{"compound": "GeSiSn2", "space_group": "P-3m1, no. 164", "system": "(10-10) face, film thickness: 7.3 Å, termination: H", "method": "DFT-r2SCAN", "film thickness t between the outermost non-hydrogen atom centers [Å]": 5.202, "shortest distance between non-H atoms [Å]": 2.398}
{"compound": "SnGe2", "space_group": "C2/m", "system": "(100) surface, 6.3 Å film, hydrogen-capped", "method": "DFT-r2SCAN", "film thickness t between the outermost non-hydrogen atom centers [Å]": 4.092, "shortest distance between non-H atoms [Å]": 2.442}